First-principles data

r2SCAN run on BaPtGa (P2_13) finished: reflectance dip wavelength = 660 nm, reflectivity at the bottom of the spectral dip = 36 %
r2SCAN+rVV10 run on C13H12Cl2O5 (P2_1) finished: avg. Bader vol. (C) = 8.6 Å^3, avg. Bader vol. (H) = 5.3 Å^3, avg. Bader vol. (O) = 15.1 Å^3, avg. Bader vol. (Cl) = 30.0 Å^3
r2SCAN+rVV10 run on Hg3UF6 (P-31m) finished: local magnetic moment on U = 0.87 Bohr magnetons
r2SCAN run on GaPaSnO6 (P-31c) finished: valence-band separation Ev1 − Ev2 = 0.13 eV